Simulation summary

compound & space group & functional & calculated onset–gap separation (E_onset − E_gap) [eV] & direct optical absorption onset E_onset at 10 μm⁻¹ [eV] & α_direct at λ = 589 nm [per μm] & ideal PCE at 0.5 μm absorber thickness (direct transitions only) [%] \\
\hline
U3NiNa4N8 & C2/m & r2SCAN shifted to the HSE06 gap & 0.05 & 2.61 & 0.00 & 16.5 \\
BiTlSeS & R3m & r2SCAN+rVV10 shifted to the HSE06 gap & 0.42 & 1.89 & 16 & 17.2 \\
ScAcCs2Te4 & P2/m & r2SCAN+rVV10 shifted to the HSE06 gap & 0.44 & 2.58 & 0.11 & 13.6 \\
ordered W0.5Mo0.5Se1.5S0.5 & P-6m2 & r2SCAN+rVV10 shifted to the HSE06 gap & 0.85 & 2.07 & 11 & 12.4 \\